DFT results

Q: What does r2SCAN meta-GGA give for the point defect V$_{O}^{×}$ in Al4 Ga2 O9 in #165 (in the oxygen-rich limit)?
A: The ΔE$_{f}$ is 6.15 eV.

Q: What does r2SCAN meta-GGA give for the point defect V$_{Ni}^{×}$ in Hf3 Ni4 Sb4 in #121 (in the nickel-rich limit)?
A: The ΔE$_{f}$ is 1.42 eV.

Q: What does r2SCAN+rVV10 give for the point defect V$_{Ba}^{×}$ in Ba3 Ge2 O4 in #166 (in the barium-rich limit)?
A: The ΔE$_{f}$ is 5.35 eV.

Q: What does r2SCAN meta-GGA give for the point defect V$_{Fe}^{×}$ in Fe2 Ge1 Si1 in #123 (in the iron-rich limit)?
A: The ΔE$_{f}$ is 0.30 eV.